Within DFT (LDA), the (110) face of F2NaRb in P4/mmm, #123 (13.2 Å film) (remark: doubtful: it includes the strain energy of another functional's geometry) is found to have an E_surf of 0.08 J/m².

Within PET-OMat-S+D3(BJ) (machine-learned potential), the (10-10) face of Al6As5Sb in P31m, #157 (6.1 Å film) is found to have an E_surf of 0.87 J/m².